Simulation summary

PBEsol predicts that a neutral missing Sn atom in SnSiGe₂ (space group Pmn2₁) (32-atom simulation cell) has a DOS within ~0.4 eV of EF of 0.246 states/eV per atom.
LAK gives Ni₇Si₄ (space group P6̄m2) a DOS within ~0.4 eV of EF of 0.479 states/eV per atom.
AM05 gives Hf₆NbN₇ (space group R3̄m) a DOS within ~0.4 eV of EF of 0.309 states/eV per atom.
AM05 gives Sn2Si6C7Ge (space group P3m1) a DOS within ~0.4 eV of EF of 0.111 states/eV per atom.
PBE predicts that Ta2Nb3TiC6 (space group Pm) has a DOS within ~0.4 eV of EF of 0.343 states/eV per atom.
PBEsol predicts that a neutral N self-interstitial in HfNbCN (space group P6̄m2) (32-atom simulation cell) has a DOS within ~0.4 eV of EF of 0.210 states/eV per atom.
r²SCAN+rVV10 predicts that Cl replacing Te (site 1 of 3) in Hf₂ZrSe₃Te₃ (space group P3m1) (Cl doping level: 8.33%) (remark: doubtful) has a DOS within ~0.4 eV of EF of 0.187 states/eV per atom.
r²SCAN predicts that BaPd₂Bi₂ (space group P4/mmm) has a DOS within ~0.4 eV of EF of 0.512 states/eV per atom.
r²SCAN+D3(BJ)-ATM gives PaPt3 (space group P63/mmc) a DOS within ~0.4 eV of EF of 0.506 states/eV per atom.
r²SCAN gives Sn₅Ge₁₁ (space group Pmm2) a DOS within ~0.4 eV of EF of 0.040 states/eV per atom.
r²SCAN+D3(BJ)-ATM predicts that In replacing Si (site 1 of 2) in TaSiC₂ (space group P3m1) (site fraction 1/8) has a DOS within ~0.4 eV of EF of 0.169 states/eV per atom.
PBE gives a neutral missing Ca atom in CaHfAs₂ (space group R3̄m) (biaxially strained by -0.5% in the (0001) plane ({111} in cubic notation), cell of 28 atoms) a DOS within ~0.4 eV of EF of 0.234 states/eV per atom.